According to r²SCAN+rVV10, Cu1 F12 Ta2 (P-1) has a ΔH<sub>f</sub> of -3.18 eV atom⁻¹. According to DFT (r2SCAN), fluor-topaz (Al<sub>2</sub>SiO<sub>4</sub>F<sub>2</sub>) has a highest infrared-active longitudinal optical mode frequency of 1052 cm⁻¹. According to DFT (r2SCAN), MgO (magnesia) (P6<sub>3</sub>mc) has a mass-specific isochoric heat capacity at 298 K of 0.891 J/(g K). At the HSE06 with spin–orbit coupling level, holes in kieserite-type MgSeO<sub>4</sub>·H<sub>2</sub>O shows a 900 K Seebeck coefficient when doped to 1e+18 carriers per cubic centimeter of 824 μV/K, a 900 K Seebeck coefficient when doped to 1e+19 carriers per cubic centimeter of 626 μV/K, a 900 K Seebeck coefficient when doped to 1e+20 carriers per cubic centimeter of 428 μV/K and a 900 K Seebeck coefficient when doped to 1e+21 carriers per cubic centimeter of 236 μV/K.